First-principles data

gamma-Sr3WO6 by DD-r²SCANH with spin-orbit coupling → excess of the least direct gap over the band gap by DD-r2SCANH 0.03 eV
palmierite-type Sr3V2O8 by DD-r²SCANH with spin-orbit coupling → excess of the least direct gap over the band gap by DD-r2SCANH 0.20 eV
defect chalcopyrite ZnIn2Se4 by DD-r²SCANH with spin-orbit coupling → excess of the least direct gap over the band gap by DD-r2SCANH 0.00 eV
silver tantalum sulfide (Ag3TaS4) (space group P-43m) by DD-r²SCANH with spin-orbit coupling → excess of the least direct gap over the band gap by DD-r2SCANH 0.56 eV
spinel ZnSc2S4 by DD-r²SCANH with spin-orbit coupling → excess of the least direct gap over the band gap by DD-r2SCANH 0.00 eV
copper cadmium gallium sulfide (CuCd2GaS4) (space group Pmn21) by DD-r²SCANH with spin-orbit coupling → excess of the least direct gap over the band gap by DD-r2SCANH 0.00 eV
AlHF2 (space group C2/c) by DD-r²SCANH → excess of the least direct gap over the band gap by DD-r2SCANH 0.00 eV
ordered CdTe0.25Se0.75 (space group P-43m) by DD-r²SCANH with spin-orbit coupling → excess of the least direct gap over the band gap by DD-r2SCANH 0.00 eV
Ag2ZnSnS4 (space group I-42m) by DD-r²SCANH with spin-orbit coupling → excess of the least direct gap over the band gap by DD-r2SCANH 0.00 eV
Ag2MgSiTe4 (space group I-42m) by DD-r²SCANH with spin-orbit coupling → excess of the least direct gap over the band gap by DD-r2SCANH 0.00 eV
NbS3-I (space group P-1) by DD-r²SCANH with spin-orbit coupling → excess of the least direct gap over the band gap by DD-r2SCANH 0.29 eV
La3ScO6 (space group R-3) by DD-r²SCANH with spin-orbit coupling → excess of the least direct gap over the band gap by DD-r2SCANH 0.01 eV
Cu2MgSiTe3S (space group Cm) by DD-r²SCANH with spin-orbit coupling → excess of the least direct gap over the band gap by DD-r2SCANH 0.05 eV
kukharenkoite-(La) (Ba2La(CO3)3F) by DD-r²SCANH with spin-orbit coupling → excess of the least direct gap over the band gap by DD-r2SCANH 0.21 eV
Sr2SiS4 (space group P21/m) by DD-r²SCANH with spin-orbit coupling → excess of the least direct gap over the band gap by DD-r2SCANH 0.19 eV
Li3Zn2SbO6 (space group C2/m) by DD-r²SCANH with spin-orbit coupling → excess of the least direct gap over the band gap by DD-r2SCANH 0.17 eV
sodium indium sulfide (Na3InS3) (space group C2/c) by DD-r²SCANH with spin-orbit coupling → excess of the least direct gap over the band gap by DD-r2SCANH 0.00 eV
MgGeO3 ilmenite by DD-r²SCANH with spin-orbit coupling → excess of the least direct gap over the band gap by DD-r2SCANH 0.12 eV
magnesium cadmium telluride (Mg2CdTe3) (space group Cc) by DD-r²SCANH with spin-orbit coupling → excess of the least direct gap over the band gap by DD-r2SCANH 0.00 eV
BN (space group Fmm2) by DD-r²SCANH → excess of the least direct gap over the band gap by DD-r2SCANH 1.31 eV
barium magnesium oxide (Ba2MgO3) (space group C2/c) by DD-r²SCANH with spin-orbit coupling → excess of the least direct gap over the band gap by DD-r2SCANH 0.00 eV
thallium lutetium sulfide (TlLuS2) (space group R-3m) by DD-r²SCANH with spin-orbit coupling → excess of the least direct gap over the band gap by DD-r2SCANH 1.54 eV
TiS3 (space group P21/m) by DD-r²SCANH → excess of the least direct gap over the band gap by DD-r2SCANH 0.02 eV
inverse spinel Zn2SnO4 (space group Imma) by DD-r²SCANH with spin-orbit coupling → excess of the least direct gap over the band gap by DD-r2SCANH 0.00 eV
BaLa2PdO5 (space group P4/mbm) by DD-r²SCANH with spin-orbit coupling → excess of the least direct gap over the band gap by DD-r2SCANH 0.02 eV
barium copper scandium sulfide (BaCuScS3) (space group Cmcm) by DD-r²SCANH with spin-orbit coupling → excess of the least direct gap over the band gap by DD-r2SCANH 0.20 eV
Ca3AsP2 (space group P-62m) by DD-r²SCANH with spin-orbit coupling → excess of the least direct gap over the band gap by DD-r2SCANH 0.92 eV
zinc blende GaP (space group F-43m) by DD-r²SCANH with spin-orbit coupling → excess of the least direct gap over the band gap by DD-r2SCANH 0.67 eV
KTl(CN)4 (space group I41/a) by DD-r²SCANH with spin-orbit coupling → excess of the least direct gap over the band gap by DD-r2SCANH 0.13 eV
BaAg2GeS4 (space group I-42m) by DD-r²SCANH with spin-orbit coupling → excess of the least direct gap over the band gap by DD-r2SCANH 0.42 eV
potassium silver zirconium sulfide (KAgZrS3) (space group Cmcm) by DD-r²SCANH with spin-orbit coupling → excess of the least direct gap over the band gap by DD-r2SCANH 0.00 eV
Li2C2N8·2H2O (space group P-1) by DD-r²SCANH → excess of the least direct gap over the band gap by DD-r2SCANH 0.23 eV